{"compound": "Pb2SnI6", "space_group": "R-3m", "method": "r2SCAN+rVV10", "V/N [Å³/atom]": 41.8}
{"compound": "Sr2Ni2Si5Ge", "space_group": "Amm2", "method": "PBEsol", "electronic DOS in a window of about ±0.2 eV centered on the Fermi energy [states/eV per atom]": 0.307}
{"compound": "Cs₂POF₅", "space_group": "No. 107", "method": "PBEsol", "shear modulus (VRH average) [GPa]": 6.71, "Young's modulus E in the Hill approximation [GPa]": 17.99, "elastic modulus C11 [GPa]": 27.11, "elastic modulus C12 [GPa]": 14.38, "elastic modulus C13 [GPa]": 14.55}
{"compound": "ScCoC₂", "space_group": "No. 38", "method": "HSE06", "remark": "without LO-TO splitting", "top zone-centre optical mode [cm⁻¹]": 1423}
{"compound": "SnMoS₃Te", "space_group": "No. 156", "method": "BEEF-vdW", "theoretical band-gap energy [eV]": 0.00}
{"compound": "SrCaNCl", "space_group": "P63mc", "method": "r2SCAN", "average electron effective mass [m_e]": 0.72}
{"compound": "HfTiMnAu", "space_group": "No. 99", "method": "HSE03", "lowest zone-centre optic mode frequency (negative when imaginary) [cm⁻¹]": 90.25}
{"compound": "BeAg₂GeS₄", "space_group": "No. 82", "system": "shear strain of +2.25% between the [110] and [001] directions", "method": "r2SCAN0+SOC", "theoretical minimum direct energy gap [eV]": 3.621}
{"compound": "Pb₄SeS₂Te", "space_group": "No. 12", "method": "vdW-DF3-opt2", "formation enthalpy [eV/atom]": -0.57}
{"compound": "Y₂RhAgAl₄", "space_group": "No. 38", "method": "PET-OMAD-S (machine-learned potential)", "V/N [Å³/atom]": 18.7}
{"compound": "AlBN₂", "space_group": "No. 31", "system": "(100)-plane biaxial strain: +2%", "method": "PBEsol", "strain energy [meV/atom]": 12.32, "avg. in-plane stress (+ = tension) [GPa]": 12.17}
{"compound": "KInO2", "space_group": "R3m", "method": "r2SCAN", "lowest zone-centre optic mode frequency (negative when imaginary) [cm⁻¹]": 105.1, "κph(300 K) perpendicular to the c axis [W/mK]": 13.08, "lattice thermal conductivity κL along c at 300 K [W/mK]": 5.844}